First-principles data

## orthorhombic RuSiZr (space group Ima2)
r2SCAN+SOC results
remark: doubtful: it includes the strain energy of another functional's geometry
heat of formation: -1.00 eV/atom